Calculated properties

IrBa₂O₅(001) surface (Pnma, orthorhombic) / r²SCAN+rVV10 / ionization potential 3.41 eV